Calculated properties

compound & symmetry & system & theory & quadrupole coupling eQVzz/h of ¹¹B [MHz] & net spin on the atom (in its Voronoi cell) [electrons] \\
\hline
h-BN & P6₃/mmc & Si_B-V_B associate, at the measured lattice, charge -1, spin 1/2, about C1 symmetry, nucleus: B with 3 N at 1.39 to 1.47 Å, 3.89 Å from the atom with the most spin & r2SCAN on HSE06 geometries & 3.49 & 0.011 \\